{"formula": "TiCr2Hg2S6", "sg": "#12", "xc": "r2SCAN+rVV10", "shortest Cr–S bond length [Å]": 2.37, "shortest Ti–S bond length [Å]": 2.43, "shortest Hg–S bond length [Å]": 2.60}